DFT results

MEAM (force field) predicts that rock-salt TiC (Fm-3m) (-0.75% uniaxial strain along [001]) has a minimum optical phonon frequency ω_min at the Γ point (imaginary modes negative) of 685.5 cm^-1.